Q: What does r²SCAN give for monoclinic LuTaO₄ (space group C2/m)?
A: The E_form is -3.46 eV per atom.

Task: estimate the PBEsol result for monoclinic SrTi₃O₇ (space group P2₁/m).
Answer: reciprocal of the direction-averaged inverse hole effective mass 2.191 mₑ and median photon energy hν for optical transitions 6.234 eV

Task: estimate the vdW-DF-cx result for monoclinic PtNi₃Si₄ (space group P2₁/m).
Answer: average DOS within approximately ±0.4 eV of the Fermi level 0.294 states/eV per atom

Task: estimate the PBEsol result for orthorhombic RbSr₂TaO₅(0 1 0) surface (space group Immm) (d_slab = 6.2 Å).
Answer: electron affinity χ 2.42 eV

Task: estimate the HSE06 result for the point defect Vac_{Al}× (next to 3 As and 1 Sb) in triclinic InAl₃As₃Sb (space group P1) (32 atoms/cell).
Answer: calculated max. energy gap near E_F 1.104 eV and calculated energy separation between the highest filled and lowest empty states 0.000 eV

Task: estimate the TM result for the point defect Hᵢ× in β-KSiH₃ (40 atoms/cell) (remark: doubtful).
Answer: calculated max. energy gap near E_F 0.842 eV

Q: What does HSE06 give for hexagonal Mg₄Pt₂GaSi (space group P6̄m2)?
A: The average DOS within approximately ±0.2 eV of the Fermi level is 0.130 states/eV per atom.

Q: What does r²SCAN give for the point defect Sb_{Ge} (6-fold site) in monoclinic Ca₃Mg₄Ge₄ (space group C2/m) (sublattice concentration 1/12)?
A: The average DOS within approximately ±0.4 eV of the Fermi level is 0.152 states/eV per atom.